r2SCAN+U+rVV10 gives LiTi2Cl6 (C2) a maximum on-site magnetic moment of 1.41 μB, a Js of 0.00 T and a lowest energy among non-FM spin configurations, referenced to FM of -2.9 meV per magnetic atom.
r2SCAN+rVV10 predicts that CsRbCr2Cl6 (No. 123) has a maximum on-site magnetic moment of 3.54 μB, a Js of 0.38 T, a modulus of the electron spin polarization P(EF) of 100 % and a lowest energy among non-FM spin configurations, referenced to FM of 48 meV per magnetic atom.